Simulation summary

The (101) surface plane of zircon-type gadolinium vanadate (top layer Gd, then 2 O) was studied in DFT-r2SCAN, where its surface energy per unit area equals 1.0 J m⁻².
Within DFT-r2SCAN, the (110) surface of Mn2FeGe (F-43m) (ending in Mn2FeGe over Mn2FeGe) is found to have a surface energy per unit area of 1.5 J m⁻².
Within DFT-r2SCAN, the (101) surface plane of Pd1 Sm1 Sn1 (Pnma) (top layer Sm, then Pd1 Sm1 Sn1) is found to have a surface energy per unit area of 1.0 J m⁻².
The (110) surface of Ba2TiNbO6 (Fm-3m) (ending in half a plane of O over Ba2TiNbO2) was studied in DFT-r2SCAN, where its surface energy per unit area equals 1.4 J m⁻².
Within r2SCAN+rVV10, the (100) surface plane of anti-Th3P4-type Pr₄Bi₃ (top layer half a plane of Bi, then 2 Pr) is found to have a surface energy per unit area of 1.0 J m⁻².
Within DFT-r2SCAN, the (11-20) surface plane of Bi1 In6 (R-3) (top layer half a plane of Bi, then In) is found to have a surface energy per unit area of 0.3 J m⁻².
Within r2SCAN+U, the (10-14) surface plane of Cr1 F6 In1 (R-3) (top layer F, then F and InCrF₂) is found to have a surface energy per unit area of 1.1 J m⁻².
Within r2SCAN+rVV10, the (100) surface plane of Ge1 S2 Se2 Sr2 (Ama2) (top layer half a plane of Sr, then Se) is found to have a surface energy per unit area of 0.6 J m⁻².
Within r2SCAN+rVV10, the (010) surface plane of LiGaBr₄ (lithium tetrabromogallate) (P2₁/c) (top layer 2 Br (out of GaBr₃), then GaBr (out of GaBr₃), Br, Li, Li, Br and GaBr₃) is found to have a surface energy per unit area of 0.1 J m⁻².
The (110) surface plane of Bi1 La2 Pd2 (P4/mbm) (top layer half a plane of Bi, then La) was studied in r2SCAN+rVV10, where its surface energy per unit area equals 1.1 J m⁻².
The (100) surface plane of α-manganese selenide (Fm-3m) (top layer MnSe, then MnSe) was studied in DFT-r2SCAN, where its surface energy per unit area equals 0.4 J m⁻².
The (010) surface plane of Li1 O9 P3 Sr1 (P-1) (top layer O, then O, O and P) was studied in DFT-r2SCAN, where its surface energy per unit area equals 0.5 J m⁻².
Within DFT-r2SCAN, the (0001) surface plane of Gd1 In1 Zn1 (P6₃/mmc) (top layer half a plane of Gd, then ZnIn) is found to have a surface energy per unit area of 1.2 J m⁻².
The (101) surface of K2PO3F (Pnma) (ending in F over F) was studied in DFT-r2SCAN, where its surface energy per unit area equals 0.3 J m⁻².
The (131) surface of PbSe (Cmcm) (ending in PbSe over PbSe) was studied in r2SCAN+rVV10, where its surface energy per unit area equals 0.4 J m⁻².
The (01-12) surface plane of C4 Nb1 Zr3 (R-3m) (top layer half a plane of C, then half a plane of Zr, half a plane of C and ZrNb) was studied in DFT-r2SCAN, where its surface energy per unit area equals 2.9 J m⁻².
Within DFT-r2SCAN, the (010) surface plane of O4 Sn1 Ti1 (Cm) (top layer O, then TiSnO₂) is found to have a surface energy per unit area of 1.0 J m⁻².
Within DFT-r2SCAN, the (011) surface plane of Ag2 Cu1 F8 Y1 (P-1) (top layer half a plane of Cu, then F) is found to have a surface energy per unit area of 0.4 J m⁻².
Within DFT-r2SCAN, the (10-11) surface plane of Mo1 Ru3 (P6₃/mmc) (top layer MoRu, then 2 Ru) is found to have a surface energy per unit area of 3.1 J m⁻².
Within r2SCAN+rVV10, the (01-13) surface plane of 1T-tin diselenide (P-3m1) (top layer Se, then Sn) is found to have a surface energy per unit area of 0.3 J m⁻².
The (100) surface of beta-PtI2 (P21/c) (ending in I over Pt, I and I) was studied in r2SCAN+rVV10, where its surface energy per unit area equals 0.2 J m⁻².
The (01-11) surface plane of Al3 Pt2 (P-3m1) (top layer Al, then Pt) was studied in DFT-r2SCAN, where its surface energy per unit area equals 1.3 J m⁻².
The (001) surface plane of Cs6 Ga1 Sb3 (P2₁/m) (top layer Cs, then Cs and Sb) was studied in r2SCAN+rVV10, where its surface energy per unit area equals 0.3 J m⁻².
Within DFT-r2SCAN, the (100) surface of Zr3GaO (Cmcm) (ending in Zr3GaO over Zr3GaO) is found to have a surface energy per unit area of 2.0 J m⁻².